Q: What does SCAN give for zirconium tantalum carbide (ZrTa<sub>7</sub>C<sub>4</sub>) (Pm, #6)?
A: The DOS within ~0.4 eV of E<sub>F</sub> is 0.436 states/eV per atom.

Q: What does HSE06+D3 give for ordered Al<sub>0.25</sub>In<sub>0.75</sub>Br<sub>3</sub> (C2, #5) ((100) biaxial strain, ε = +1.6%)?
A: The computed lowest direct band-gap energy E<sub>dir</sub> is 3.898 eV, the strain energy is 3.199 meV/atom and the avg. in-plane stress (+ = tension) is 0.841 GPa.

Q: What does r²SCAN+D3(BJ) give for Ti<sub>3</sub>ZrS<sub>3</sub>Se<sub>5</sub> (Cm, #8) (at p = 8 GPa) (remark: doubtful: the average over energy may be far from the value at the Fermi level itself, and can even change the other way)?
A: The DOS within ~0.4 eV of E<sub>F</sub> is 0.241 states/eV per atom.

Q: What does r2SCAN give for a sheet of Hf4Se3Te5 (-0.75% biaxial strain in its plane)?
A: The strain energy is 1.374 meV/atom and the mean in-plane stress (σ<sub>xx</sub> + σ<sub>yy</sub>)/2 (negative in compression) is -0.547 N/m.

Q: What does LDA give for C<sub>3</sub>H<sub>5</sub>AuClN (P2<sub>1</sub>/m, #11) (remark: doubtful: it includes the strain energy of another functional's geometry)?
A: The formation energy per atom is -0.1 eV atom⁻¹.

Task: estimate the PBEsol+SOC result for Mn2Ge (P63/mmc).
Answer: DOS within ~0.2 eV of E<sub>F</sub> 0.947 states/eV per atom, maximum local spin moment 2.204 μ_B and maximum magnitude of the site-projected orbital moment 0.044 μ_B

Q: What does mTASK give for Al3BAs4 (Cm) (on the lattice of Ga3BAs4)?
A: The computed E<sub>gap</sub> is 1.6 eV.

Task: estimate the HSE06 result for double perovskite Ba<sub>2</sub>YSbO<sub>6</sub> (shear strain of +6.75% between the [110] and [001] directions).
Answer: computed E<sub>gap</sub> 5.7 eV